DFT results

We ran SevenNet-l3i5 (machine-learned potential) on Sc3AlO6 [No. 164] and found that its formation energy is -3.1 eV/atom.

We ran PBEsol on PdPt3Se4 [No. 12] and found that its formation energy is -0.1 eV/atom.

When Cu2Te2S [No. 12] is calculated with PBEsol, the formation energy is 0.0 eV/atom.

When Cd2Hg2S3Se [Amm2] is calculated with HSE06 (remark: doubtful: it includes the strain energy of another functional's geometry), the formation energy is -0.5 eV/atom.

We ran r2SCAN on NaSr2O6I [No. 148] and found that its formation energy is -2.0 eV/atom.

We ran PBEsol on InAl3Sb2As2 [No. 38] and found that its formation energy is -0.2 eV/atom.

When NbIrPb [F-43m] is calculated with RPA@r2SCAN, the formation energy is -0.2 eV/atom.

When Be2Sn2BiSb3 [No. 5] is calculated with MACE-MPA-0 (machine-learned potential), the formation energy is 0.1 eV/atom.

We ran PBEsol on AlP3 [R-3m] and found that its formation energy is -0.3 eV/atom.

When Mo6BGe2 [No. 162] is calculated with PBEsol, the formation energy is 0.2 eV/atom.

When Be2Mg2STe3 [No. 115] is calculated with MACE-MPA-0+D3(BJ) (machine-learned potential), the formation energy is -0.6 eV/atom.

We ran TM on CuHg2AlSe4 [No. 121] and found that its formation energy is -0.3 eV/atom.